DFT results

* tetragonal BCoRu₂Zr (#123): r²SCAN NN Co–B separation 1.93 Å, NN Ru–B separation 2.06 Å, NN Zr–Ru separation 2.83 Å
* monoclinic BCa₂Ru₂Si₂ (#12): r²SCAN 46 component of the elastic stiffness tensor in Voigt notation -1.8 GPa
* monoclinic Cs₂NbSSe₂ (#12): r²SCAN+rVV10 cell volume per atom 38 Å³ per atom
* orthorhombic Ca₃Cu₂Ge₂ (#57): r²SCAN DOS at the Fermi level 0.086 per eV per atom
* monoclinic O₂Te (#5): r²SCAN splitting of the top two valence bands 0.27 eV
* rhombohedral AgS₈Zr₄ (#166): r²SCAN average Bader charge of Ag 0.57 e, average Bader charge of Zr 2.14 e, average Bader charge of S -1.14 e
* tetragonal As₄BaNi₂ (#139): r²SCAN Ba 5p electron count per atom (filled states) 6.0, occupied Ba 5p band center relative to the Fermi level -14.02 eV, Ni 3d electron count per atom (filled states) 8.9, occupied Ni 3d band center relative to the Fermi level -2.21 eV, As 4s electron count per atom (filled states) 1.7, occupied As 4s band center relative to the Fermi level -11.62 eV
* trigonal FrK₂O₈P₂Yb (#164): r²SCAN energy above the convex hull 0.0 meV atom⁻¹, crystal density 4.98 g/cm^3, heat of formation with spin-orbit effects included -2.729 eV/atom
* KTlAg2I4 (I222): r²SCAN+rVV10 NN Ag–I separation 2.66 Å, NN K–I separation 3.50 Å, NN Tl–I separation 3.50 Å
* Y2Cu4Ga3Si (P-4m2): r²SCAN mean Bader basin volume V_Bader of Y 15.7 Å³, mean Bader basin volume V_Bader of Cu 16.0 Å³, mean Bader basin volume V_Bader of Ga 17.2 Å³, mean Bader basin volume V_Bader of Si 17.9 Å³
* rhombohedral Cs₂O₁₂OsPa₃ (#166): r²SCAN cell volume per atom 19 Å³ per atom
* NiAl12 (Im-3): r²SCAN Ni 3d electron count per atom (filled states) 8.9, occupied Ni 3d band center relative to the Fermi level -2.78 eV, Al 3p electron count per atom (filled states) 2.1, occupied Al 3p band center relative to the Fermi level -4.44 eV
* orthorhombic CuScTe₅Y₂ (#36): r²SCAN+rVV10 formation energy per atom -1.3 eV/atom
* monoclinic Ag₂AuCu₂Zn₂ (#12): r²SCAN spectral reflectance R(λ) at 450 nm 49 %, spectral reflectance R(λ) at 550 nm 83 %, spectral reflectance R(λ) at 633 nm 92 %, spectral reflectance R(λ) at 650 nm 92 %
* orthorhombic B₃Ba₅BrO₉ (#20): HSE06 theoretical min. direct gap 5.50 eV, theoretical band gap including spin-orbit coupling 5.42 eV
* tetragonal PbSe (#139): r²SCAN shifted to the HSE06 gap + spin-orbit coupling n_o(589 nm) 5.33, real part of the refractive index for E ∥ c at 589 nm 3.75 [expt.: PbSe (Fm-3m): refractive index = 4.75 (at 10000 nm, 300 K), refractive index = 4.59 (298 K, wavelengths above 3 um)]